Computed values

Q: What does r²SCAN+rVV10 give for monoclinic PdGa2O5 in #15?
A: The D_calc is 6.66 g/cc, the signed distance to the hull of all other phases (positive above) is 16 meV per atom and the cohesion energy is 4.61 eV per atom.

Q: What does DFT (r2SCAN) give for tetragonal Mn4Os2Zn2C in #123?
A: The self-consistent r2SCAN anisotropy field is -41.7 T, the hardness parameter κ from self-consistent r2SCAN calculations is 0.00, the upper bound on the magnetic energy product calculated self-consistently with r²SCAN is 0 kJ/m³ and the r2SCAN saturation magnetization μ_0M_s is 1.30 T.

Q: What does a switching path (energies and Berry phases in r²SCAN) give for orthorhombic ZnFe2S4 in #31?
A: The intrinsic coercive electric field E_c is 35.9 MV/cm.

Task: estimate the r²SCAN linear response result for SrNd2Cu2O6 in I4/mmm.
Answer: width of the magnon spectrum calculated by linear response 550 meV, Curie-Weiss temperature from linear response -289 K, spin-wave velocity v_sw from linear-response theory 183.0 km s⁻¹ and mean-field Néel temperature T_N from linear-response theory 472 K

Task: estimate the r²SCAN+rVV10 result for orthorhombic AlHTe in #19.
Answer: E_f -0.3 eV per atom

Task: estimate the r²SCAN+DMFT at 600 K with a fixed double counting result for NaCa6Mn7Te14 in P-3.
Answer: magnetic-ion share of the DMFT DOS at the gap edge where that share is smaller (0 if gapless or if a wide band sets the gap) 0.00 % and average long-lived magnetic moment of the Mn atoms from DMFT 4.50 μ_B

Task: estimate the r²SCAN+rVV10 result for orthorhombic GaGeO4(CO2) in #59 (remark: the magnetic order is undecided).
Answer: net magnetic moment μ 0.1 μ_B/atom

Q: What does r²SCAN+U give for orthorhombic Ge4Mo2O9 in #55?
A: The calculated smallest valence-to-conduction band separation at the same k-point is 1.97 eV.

Task: estimate the DFT (r2SCAN) result for cubic ordered Sn0.75Si0.25 in #229.
Answer: cell volume per atom 26 Å³/atom

Q: What does r²SCAN+rVV10 give for triclinic SbSe3 in #1?
A: The cell volume per atom is 28 Å³/atom.

Q: What does G0W0 with the Wannier-Mott model (from r²SCAN) give for LiInSe2 in R-3m (remark: estimated for the indirect exciton, with the direct one at 2.21 eV, and with the binding by the Wannier-Mott model)?
A: The calculated E_g^opt (G0W0+BSE) is 1.93 eV.
When LiInSe2 (Pna21) is measured, the band gap is 2.86 eV.

Q: What does DFT (r2SCAN) give for orthorhombic Ti2V10Ga3Sb in #47?
A: The maximum local magnetic moment is 1.43 μ_B, the saturation magnetization is 0.00 T and the magnitude of the spin polarisation of the Fermi-level density of states is 0.00 %.